Simulation summary

Within HSE06//r2SCAN+rVV10, the 4H-SiC(000-1) surface with every top-layer C capped by one H, after 6.1 H per nm² are exchanged for I (0.98 nm² cell) (remark: on the hexagonally stacked one of this polytype's two terraces; r2SCAN+rVV10 missed its lab check on level shifts) is found to have a valence-band maximum (VBM) of the upper half-slab on the absolute vacuum scale of -5.11 eV and a CBM of the slab's upper half vs. vacuum of -2.47 eV. hexagonal La2O3(0001) dosed from the pristine state to 11.6 adsorbed HCl per nm² (1.20 nm² cell) was studied in HSE06//r2SCAN+rVV10 (remark: a rebuilt layer, which a real surface needn't reach), where its valence-band maximum (VBM) of the upper half-slab on the absolute vacuum scale equals -8.16 eV and its CBM of the slab's upper half vs. vacuum equals -2.46 eV. Within r2SCAN+rVV10, rearranged clean β-Si3N4(0001) + 9.3 H(ads) per nm² (1.50 nm² cell) (remark: a rebuilt layer, which a real surface needn't reach) is found to have a valence-band maximum (VBM) of the upper half-slab on the absolute vacuum scale of -5.37 eV and a CBM of the slab's upper half vs. vacuum of -2.07 eV. Within HSE06//r2SCAN+rVV10, Ge(100)-(2×1):H,OH (one OH and one H per dimer, every OH on the same side of the row) after substituting Cl for 2.3 OH per nm² (1.28 nm² cell) (remark: r2SCAN+rVV10 missed its lab check on level shifts) is found to have a valence-band maximum (VBM) of the upper half-slab on the absolute vacuum scale of -5.97 eV and a CBM of the slab's upper half vs. vacuum of -4.20 eV.